Calculated properties

formula; symmetry; system; method; remark; result
Si0.5Ge0.5(100) (2×1) reconstruction with one H on each atom of the dimers; -; etch step Cl2(g) → Cl (on a further Ge) + Cl (on a further Si), with the surface's Si-Ge parted (the first reaction of Cl2 near the Si-Ge dimer bond of (*Ge)2(*GeH)SiH), near the site: one Ge atom starts bonded to H at 1.54, Si at 2.40, Si at 2.41, Si at 2.44 Å, 1.22 nm² cell; r2SCAN+rVV10; "not checked against measurements; one random arrangement of the alloy"; "E_ads before reaction (negative = bound) -0.25 eV; ΔE_rxn (separated reactants → product) -3.28 eV"
interstitial O near the interface of SiO2 on Si0.75Ge0.25(001) strained to Si; -; 1.7 Å into the Si0.75Ge0.25 from interface 1, bonded to 3 Si at charge +2, bonded to 2 Si at charge 0; HSE06; "one site in one model; its rebonding leaves an atom further out short of a bond; this method missed its lab check"; isotropic hyperfine coupling constant A_iso of the 73Ge nucleus with the most spin density, charge state +1 -113.0 MHz
rock salt AlN with Be on 8.33% of the cation sites and Hf on 8.33% of the cation sites; -; stress-free, one quasi-random Al40Be4Hf4N48 cell; PBEsol; not checked against measurements; cell parameter a 4.096 Å
wurtzite GaN with Zn on 8.33% of the cation sites and Ti on 8.33% of the cation sites; -; (0001) film at 0% biaxial strain, one quasi-random Ga40Zn4Ti4N48 cell, lowest unconstrained path found for polarization reversal in 48 formula units; r2SCAN+rVV10; -; "transition-state volume per cation 23.26 Å³; (c/a)_TS 1.646; calculated energy band gap (at the transition state) 1.94 eV"
C_3≡C• centre near the SiO2/diamond(111) interface; -; 0.9 Å into the diamond from interface 2; HISS; "one site in one model; the same calculation in HSE06 failed its lab check on Si and SiC"; "transition level above valence band of diamond (+1/0) 0.13 eV; transition level above valence band of diamond (0/-1) 3.74 eV"
α-cristobalite SiO2 cut along the (101) plane and hydroxylated to 4.9 Q³ Si–OH groups per nm²; -; "etch step (*O)2Si(OH)2 + H2O(g) → (*O)Si(OH)3 + *OH (H2O breaking the Si-O back bond, with a neighbouring group of the surface as the proton's relay; once the site has reacted with 1 H2O), 1.63 nm² cell"; HSE06-D3(BJ)//r2SCAN+rVV10 with a CCSD(T) cluster correction; not checked against measurements; "adsorption energy E_ads before reaction (negative = exothermic) -0.68 eV; ΔE (separated reactants → product) -0.04 eV"
fluorinated m-ZrO2(001) (7.5 bridging F nm⁻²) after exchange of 3.7 O nm⁻² for 2 F apiece; -; removal of one surface atom as ZrF4(g), 1.07 nm² cell; HSE06//r2SCAN+rVV10; "not checked against measurements; an upper bound"; energy cost of removal at the easiest site found, with any ligands abstracted from the surface 3.09 eV
bixbyite In2O3; No. 206; Os atom occupying an In lattice site, charge +2, spin 3/2, on the In site with 6 O at a mean 2.18 Å, about S6 symmetry, nucleus: In with 6 O at 2.11 to 2.24 Å, 3.86 Å from the atom with the most spin, mean of 6 alike; PBEsol on HSE06 geometries; the isotropic part lacks core polarization; "indium-115 isotropic HFC constant 12.2 MHz; axial hyperfine parameter b for indium-115 (with A∥ = a + 2b) 0.87 MHz"
ordered Hf0.5Zr0.5O2; No. 7; C atom occupying an O lattice site, on the O site with 1 Hf + 2 Zr neighbours at a mean 2.11 Å, net spin 1 μB at charge +1 and 0 μB at charge 0, in a metastable form at charge +1; r2SCAN; "one charge is never the lowest (negative U); such values missed their lab check"; FWHM at 0 K of the luminescence from electron capture by a centre of charge +1 0.49 eV
bixbyite La2O3; -; Na at an interstitial site, with the pure elements as reservoirs; rev-vdW-DF2 with HSE06 band edges; "a lower state may be missing; not checked against measurements"; "E_form (EF at midgap) 0.16 eV; equilibrium charge state for a mid-gap Fermi level 1 e"
pristine (001) facet of C54-type TiSi2; -; adsorbed atomic S, coverage 0.64 per nm²; r2SCAN on r2SCAN+rVV10 geometries; "the thin slab distorts; the surface is metastable, as it has a lower form"; surface work function in the presence of the adsorbate 3.79 eV
one added water molecule (whole or as two hydroxyls) in amorphous In-Ga oxide (In:Ga = 1:5); -; at a site beside a void where it rests at charge 0 as two hydroxyls, with O bonded to Ga at 1.97 Å, Ga at 2.12 Å, and O bonded to Ga at 1.93 Å, In at 2.17 Å; r2SCAN; "a learned potential made the glass; not checked against measurements, and a related check on crystals missed; one site in one model"; reaction energy for dissociation of the molecule into two hydroxyls -0.14 eV
TiN; No. 225; Cr at an interstitial site; r2SCAN; -; "QTAIM atomic charge q(Cr) 0.74 e; Cr magnetic moment 0 μB; V_rel 17.9 Å³; shortest chromium-nitrogen distance 1.85 Å; shortest chromium-titanium distance 1.93 Å"
TaI5 on CH3CH(CH2)CH3-covered, Al-terminated Al3Ta(110) (CH3CH(CH2)CH3 coverage 3.6 nm⁻²); -; 1.4 nm² cell; RPBE//rev-vdW-DF2; "the same calculation in rev-vdW-DF2 missed its lab check on clean surfaces; the layer rearranges into a higher form than its reference, and a lower one may exist"; adsorption energy (negative values indicate binding) 1.38 eV
reaction Al(C2H5)2(Cp)* → Al(C2H5)2* + (Cp)* on Al-terminated D023-ZrAl3(110); -; -; optB88-vdW//rev-vdW-DF2; "the same calculation in rev-vdW-DF2 missed its lab check; a reactant or product has no intact minimum"; "activation energy from the adsorbed reactant 0.40 eV; transition-state energy relative to the gas-phase reactant -1.01 eV"
bare Cu(111) slab; -; "O atom (in C4H10AlO; bonded to C and Al, and to Cu of the surface) of the adsorbed product of the step AlMe2(OiPr) → AlMe(OiPr)* + Me*, coverage 1.14 per nm²"; r2SCAN ΔSCF on r2SCAN+rVV10 geometries; "not checked against measurements; the product may have lower forms"; "core-level O 1s binding-energy shift (relative to O bonded to C and Al in gaseous AlMe2(OiPr), after adding the adsorbate-free surface's work function) -0.89 eV; initial-state part of the O 1s shift (relative to O bonded to C and Al in gaseous AlMe2(OiPr), after adding the adsorbate-free surface's work function) 1.69 eV; final-state (screening) part of the O 1s shift (relative to O bonded to C and Al in gaseous AlMe2(OiPr), after adding the adsorbate-free surface's work function) -2.58 eV"
adsorbed bismuth cluster of 4 atoms on clean TiC(100); -; lowest heaped or upright form; r2SCAN+rVV10; -; "shortest Bi-Bi distance in the cluster 2.98 Å; shortest adsorbate–C(surface) distance 2.29 Å; net Bader charge of the cluster 0.52 e; cluster-projected net spin moment, Hirshfeld scheme 0.0 μB; cluster–substrate binding energy excluding the relaxation of the detached cluster (positive = bound) 4.87 eV"
SiC; No. 216; interstitial B at the core of the 90° Shockley partial dislocation with C core atoms, Burgers vector 1/6⟨112⟩, line along ⟨110⟩, glide plane (111), core structure: glide set, with the double-period reconstruction, one defect per 12.3 Å of line; HSE06 on r2SCAN geometries; the same calculation in r2SCAN missed its lab check in Si; "binding energy to the dislocation (positive = attractive) for a mid-gap Fermi level, charge state +1 at the core and +3 in the bulk 4.20 eV; dislocation binding energy of the defect with charge +1, positive if attractive 4.94 eV"
HfO2(001) (monoclinic, aminated, 3.8 bridging NH2 + 3.8 bridging OH per nm²); -; O atom (bonded to C) of intact adsorbed CO, coverage 0.95 per nm²; r2SCAN+rVV10; the surface is metastable, as it has a lower form; "bond distance R(O–C) 1.13 Å; height z (z = 0 at the top heavy atom of the adsorbate-free surface) 2.2 Å"
I adatom on Rh(111) at an hfac precoverage of 1.3×10¹⁴ cm⁻²; -; 1.57 nm² cell, hfac: hexafluoroacetylacetonate; RPBE//rev-vdW-DF2; the same calculation in rev-vdW-DF2 missed its lab check on clean surfaces; adsorption energy (negative values indicate binding) -2.64 eV
a-Ga2O3; -; O atom (neighbours Ga at 1.83 Å (which has 4 O), Ga at 1.85 Å (4 O), Ga at 2.01 Å (5 O)), defect-free, quenched sample 8, 1 eV broadening, energy scale calibrated to ZnO's measured peak; r2SCAN with a full core hole; "not checked against measurements; a learned potential made the glass"; "cross section at the 1st of 3 maxima in the O K-edge NEXAFS spectrum 1.47 Mb; cross section at the 2nd of 3 maxima in the O K-edge NEXAFS 0.96 Mb; absolute height of the 3rd of 3 oxygen K-edge absorption peaks 0.62 Mb"
NH3-mediated water attack that cleaves the Si–O bond of Si(CH3)2(OH)-OSiH3 (a molecular model of a low-κ organosilicate) in aqueous solution; -; 3 further explicit waters, etchant at 1 mol/L, associative path; LC-ωPBE-D3(BJ)/SMD//B3LYP-D4; "this method missed its lab check; the change with temperature is unreliable"; log10 of the per-bond transition state theory rate in s⁻¹ at 80 °C in 1 M etchant -1.4
rock-salt TaC; Fm-3m; Co on Ta's site; RPBE; not checked against measurements; "V_rel -2.0 Å³; local magnetic moment on the solute atom 1.7 μB; ΔM_tot (defective minus pristine cell) 2.1 μB; formation energy sensitivity to equibiaxial tensile strain in the (001) plane, ∂E_form/∂ε 65 meV/%; dE_f/dε (uniaxial stress ∥ [100], tensile ε > 0) 28 meV/%"
protonolysis reaction ReCl5(g) + HCOOH(g) → Re(HCOO)Cl4(g) + HCl(g); -; -; collision-limit rate theory on PBE0-D3(BJ)//ωB97X-D3(BJ); "the same calculation in ωB97M-V missed its lab check on rates; no saddle was found, and the real rate may be far lower; strong spin-orbit coupling is left out"; "upper-bound log₁₀[k∞(100 °C)/(cm³ molec⁻¹ s⁻¹)] -12.1; upper-bound log₁₀[k∞(200 °C)/(cm³ molec⁻¹ s⁻¹)] -11.7; upper-bound log₁₀[k∞(300 °C)/(cm³ molec⁻¹ s⁻¹)] -11.5; upper-bound log₁₀[k∞(400 °C)/(cm³ molec⁻¹ s⁻¹)] -11.3"